Calculated properties

CrW3V4(110) surface in P4/mmm, no. 123 (6.4 Å slab) was studied in HISS, where its density of states within about 0.2 eV of the Fermi level equals 0.712 states/eV per atom.
Within hybrid DFT (HSE06), a neutral Nb interstitial in TaNbP2 in Pc (32-atom cell, from the pure elements) (remark: doubtful: it includes the strain energy of another functional's geometry) is found to have a formation energy of 6.79 eV.
Within rVV10, a freestanding sheet of V2O5 in P2_1/c, no. 14 (2-layer slab) is found to have an electron affinity of 6.48 eV. When V2O5 (Pmmn) is measured, the electron affinity is 6.46 eV.
Within DFT (r2SCAN), Cu2Pt2Co in R-3m, no. 166 is found to have a volume of 13.2 Å³/atom.